First-principles data

GaBSb2 in C2/m, #12
functional: LDA
atomic volume: 19.3 A^3/atom